DFT results

A Sn atom (bonded to 6 O at 2.05 to 2.08 Å; 6.4 Å into the rutile SnO2 from the interface) in a stack of amorphous SiO2 on rutile SnO2(101) was studied in r²SCAN ΔSCF on HSE06 geometries (remark: atoms' shifts narrowly missed their lab check; one small model of the interface), where its core-level Sn 3d binding-energy shift (relative to the mean line inside the rutile SnO2) equals 0.06 eV. Within PBEsol ΔSCF on HSE06 geometries, an O atom (bonded to 2 Si at 1.62 to 1.64 Å with an angle of 132°; 3.1 Å from the defect's centre; 2.9 Å into the amorphous SiO2 from the interface) at an O vacancy (charge 0; 0.2 Å into the Si0.75Ge0.25 from the interface) in a stack of SiO2/Si0.75Ge0.25(001) system with the in-plane lattice parameter fixed to that of Si (remark: atoms' shifts narrowly missed their lab check; one small model of the interface; the alloy is an ordered stand-in) is found to have a ΔE_B(O 1s) relative to the same atom in the defect-free system of 0.03 eV, an O 1s core-level shift in the initial-state approximation, with respect to the same atom in the absence of the defect of 0.10 eV and a final-state relaxation contribution to the O 1s BE shift vs. the same atom with no defect of -0.07 eV. the gas-phase reaction SiCl3OH → SiCl2OH + Cl was studied in a collision-limit estimate on ωB97M-V//PBE0-D3(BJ) with Lindemann falloff (remark: not checked against measurements), where its log₁₀ k_ub (s⁻¹), upper bound at T = 300 °C and p(N2) = 100 Pa equals -25.8. the gas-phase reaction InHEt2 → InHEt + Et was studied in ωB97M(2)//PBE0-D3(BJ) (remark: not checked against measurements), where its DH_298 (bond dissociation enthalpy) equals 247.7 kJ/mol. Al/Ta co-substituted Hf0.5Zr0.5O2 (monoclinic, P21/c) with cation fractions of 6.25% and 6.25%, respectively (epitaxially strained to the (001) plane of the polar phase at -2% biaxial strain, in its own lowest-energy orientation, single Hf14Zr14Al2Ta2O64 SQS) was studied in LDA (remark: not checked against measurements), where its mean static dielectric constant at fixed strain equals 18.2, its static ε_zz at fixed strain, z along the film normal, the long axis along z and the twofold axis normal to z equals 15.4, its average high-frequency dielectric constant ε_∞ equals 5.17, its lowest eigenvalue of the clamped static dielectric tensor equals 15.2, its middle principal static relative permittivity at fixed strain equals 19.4 and its maximum principal value of the clamped static dielectric tensor (constant strain) equals 20.0. Tricarbonyl(trimethylenemethane)ruthenium adsorbed on a full inhibitor layer of aniline (bound by aniline + OH* → C6H6N* + H2O; 3.8 per nm²), less one molecule per cell, on disordered RuO2/Ru(0001) with 3.8 OH nm⁻², a stand-in for ruthenium's native oxide (cell footprint 1.57 nm²) was studied in transition-state theory on rev-vdW-DF2//r²SCAN+rVV10 (remark: not checked against measurements; its electronic state is in doubt; one patch of a glass that a learned potential made; with estimated vibrations), where its E_a(molecular desorption, 250 °C) in the Arrhenius rate law equals 0.67 eV, its base-10 logarithm of the rate constant for desorption of the intact molecule in s⁻¹ at 150 °C equals 9.6, its base-10 logarithm of the rate constant for desorption of the intact molecule in s⁻¹ at 250 °C equals 11.1 and its base-10 logarithm of the rate constant for desorption of the intact molecule in s⁻¹ at 350 °C equals 12.1. Within r²SCAN, interstitial Zr (Zr_i) diffusion in elemental silicon-I (path: the lowest for long-range travel, charge +1) (remark: a change of spin could lower the barrier; this method missed its lab check) is found to have a lowest principal component of the activation elastic dipole tensor, transition state minus the orientation average of the ground state (positive if the crystal expands) of -4.8 eV, a ΔP_2 (ΔP_1 ≤ ΔP_2 ≤ ΔP_3), principal values of the saddle-point elastic dipole minus the orientation-averaged ground-state dipole, positive = expansive of 7.6 eV and a largest eigenvalue of ΔP_ij = P_ij(saddle) − ⟨P_ij(ground state)⟩ averaged over orientations (positive for lattice expansion) of 11.5 eV. a bilayer of H-WSTe (S-W-Te from the bottom) on WSe2 in AbA BcB stacking (sites lettered from the bottom, anions in capitals, strained to a common lattice) was studied in r²SCAN+rVV10 (remark: not checked against measurements), where its E_v(Γ) vs. top-surface vacuum level equals -3.796 eV, its fraction of the VBM state localized on layer 1 from the bottom equals 57 %, its fraction of the VBM state localized on layer 2 from the bottom equals 43 %, its CB edge position (0.56 of the way from the zone centre to K) vs. top vacuum level equals -3.048 eV, its wavefunction weight on layer 1 from the bottom at the conduction band edge E_c equals 3 % and its wavefunction weight on layer 2 from the bottom at the conduction band edge E_c equals 97 %. the gas-phase dissociation ZrCp(NH2)⁻ → Zr(NH2) + Cp⁻ was studied in ωB97M-V//ωB97X-D3(BJ) (remark: not checked against measurements; a ground state's spin is unsure), where its D(0 K) equals 3.05 eV. Within ωB97M-V//ωB97X-D3(BJ), gaseous InH(NH2) (name: amidohydridoindium) (remark: not checked against measurements; a structure keeps a stray imaginary mode) is found to have an adiabatic ionisation energy of 6.60 eV, an adiabatic electron affinity (AEA) of 1.52 eV and a vertical photodetachment energy of the anion of 1.81 eV. A Ga atom (bonded to 5 O; 3.98 Å from the defect) at interstitial H (charge -1; as a hydroxyl; nearest metals Ga at 2.4 Å, Ga at 2.4 Å, Ga at 2.8 Å, Ga at 3.2 Å and Ga at 3.4 Å) in Ga2O3 in the amorphous phase was studied in r²SCAN (remark: not checked against measurements; a learned potential made the glass; metals trap two of the electrons, and in HSE06 such forms are almost never as stable as charge +1; includes a lasting rearrangement of the glass; without the cell's charged background, about 0.2 eV higher per unit of positive charge; with the core hole its sign may differ), where its initial-state chemical shift of the Ga 1s binding energy from its mean in the defect-free film equals -0.09 eV and its Ga 1s binding energy shift in the initial-state approximation, relative to the same atom without the defect equals 0.09 eV. a single interstitial Be atom in a-WN (seeded in the largest open-volume sites and relaxed, site-averaged) was studied in r²SCAN (remark: this method missed its lab check; a learned potential made the glass; the glass settled further at some sites; single hops understate the barrier to diffusion), where its single-hop diffusion barrier, easiest hop equals 0.91 eV and its dissolution energy at the saddle point of the lowest-barrier hop, relative to bulk Be equals 0.12 eV. the gas-phase reaction TiHCl3 → TiCl3 + H was studied in PBE0-D3(BJ), where its reactant Ti-H distance to the leaving group equals 1.659 Å, its overall Wiberg-Mayer bond order between the leaving ligand and the rest of the complex equals 0.88, its inverse compliance constant of the breaking bond equals 193 N/m, its sum of Bader atomic charges over the leaving ligand in the reactant equals -0.37 e and its electronic dissociation energy to unrelaxed fragments equals 223 kJ/mol. A Cl atom (in Cl4HOSi2; bonded to Si; one of 4 alike) of the adsorbed product of the step O-Si(SiCl3)Cl2* + H2O → O-Si(SiCl3)Cl(OH)* + HCl (earlier: Si2Cl6 binds at O-H and loses Cl as HCl; SiCl3 = trichlorosilyl) on OH-terminated amorphous SiO2 (4.1 OH nm⁻²) (0.69 nm⁻² coverage) was studied in r²SCAN ΔSCF on r²SCAN+rVV10 geometries (remark: its lab check passed, but had no case like this; one small patch, and a learned potential made the glass; the surface is metastable, as it has a lower form; the product may have lower forms), where its Cl 2p3/2 XPS binding energy referred to the vacuum level of the surface before adsorption and calibrated to a single measured peak equals 205.76 eV. thermal ALD of Ru on Ru(0001) from Ru(tmm)(CO)3, then H2 (doses: 10 Pa for 2 s then 100 Pa for 10 s, with 5 s purges, tmm: trimethylenemethane) was studied in a mean-field microkinetic model on RPBE//rev-vdW-DF2 (worse than guessing on published processes) (remark: this model missed its lab check; the model has no sink for the precursor's carbon, so any that stays limits growth; self-limited growth, with solid C favoured), where its net Ru gain per ALD cycle at a substrate temperature of 200 °C equals 0.19 atoms/nm², its net Ru gain per ALD cycle at a substrate temperature of 300 °C equals 0.39 atoms/nm² and its net Ru gain per ALD cycle at a substrate temperature of 400 °C equals 0.36 atoms/nm². Within harmonic transition-state theory on r²SCAN+rVV10//rev-vdW-DF2, the decomposition of surface-bound Ir(CH2CHCH2) to surface-bound Ir(CH2CCH2) and hydrogen adatom on Ir(211) (remark: the same calculation in rev-vdW-DF2 missed its lab check on barriers) is found to have a log₁₀ of the forward rate constant k_f (s⁻¹) at 200 °C of 7.2, a log₁₀ of the forward rate constant k_f (s⁻¹) at 300 °C of 8.2, a log₁₀ of the forward rate constant k_f (s⁻¹) at 400 °C of 8.9 and a log10 k_b (s⁻¹ per site, unit coverages) at 300 °C of 4.7. Within ωB97X-D3(BJ), gaseous AsS2⁺ (singlet, rearranged, cation of: arsenic disulfide) is found to have a minimum As-S distance of 2.104 Å and an angle S-As-S of 62 degrees. The reaction Y(CH3)* + 2 F* → Y vacancy + YF2(CH3)(g) at a top Y atom (originally bonded to 8 F) on (010) YF3 (simulation cell with a 1.66 nm² cross-section parallel to the surface) was studied in HSE06-D3(BJ)//r²SCAN+rVV10 (remark: not checked against measurements), where its E_des of the etch product equals 5.79 eV. layered hexagonal Al0.67Sc0.33N alloyed with Ga (16.7% of the cation sublattice), flat layers imposed (epitaxially strained to the (0001) plane of the wurtzite phase at -2% biaxial strain, single Al24Sc16Ga8N48 SQS) was studied in r²SCAN+rVV10, where its effective coordination number (ECN) of N equals 3.1 and its mean bond length around N equals 1.854 Å. Within r²SCAN, Y-doped m-HfO2 (P21/c), 6.25 cat% Y, with 1.56% compensating O vacancies (epitaxially strained to the (001) plane of the polar phase at -1% biaxial strain, in its own lowest-energy orientation, single Hf30Y2O63 SQS) (remark: not checked against measurements) is found to have a short lattice constant of the pseudocubic cell of 4.995 Å, an intermediate pseudocubic lattice constant of 5.208 Å and a maximum pseudocubic lattice parameter of 5.337 Å. the CN adsorbate on Cu(111) was studied in rev-vdW-DF2, where its total net Bader charge summed over the adsorbate atoms equals -0.59 e, its change in work function due to adsorption of one adsorbate per 0.9 nm² equals 0.69 eV and its upper end of the adsorbate's harmonic vibrational spectrum equals 1990 1/cm. Within rev-vdW-DF2, a 5-layer stack of MoS2 in AbA BaB AcA CaC AcA stacking (bottom-up stacking notation, uppercase anions) (remark: not checked against measurements) is found to have a valence band edge E_v relative to the vacuum above the top surface of -5.557 eV and a conduction band edge E_c relative to the vacuum level on the upper side of -4.626 eV. Within r²SCAN, an O atom (bonded to 1 Ga and 2 Zn; 3.79 Å from the defect) at an O vacancy holding two H (charge 0; as two H on metals; the missing O was bonded to 4 Zn; nearest metals Zn at 1.7 Å, Zn at 1.8 Å, Zn at 2.8 Å, Zn at 2.9 Å and Zn at 3.7 Å) in amorphous Ga-Zn oxide (Ga:Zn = 1:5) (remark: not checked against measurements; a learned potential made the glass; with the core hole its sign may differ) is found to have an initial-state chemical shift of the O 1s binding energy from its mean in the defect-free film of -0.13 eV and an O 1s binding energy shift in the initial-state approximation, relative to the same atom without the defect of 0.23 eV. Within ωB97X-D3(BJ), gaseous IrCl2⁻ (triplet, anion of: iridium dichloride) is found to have an Ir–Cl distance (center to ligand) of 2.269 Å and an angle Cl-Ir-Cl of 180 degrees.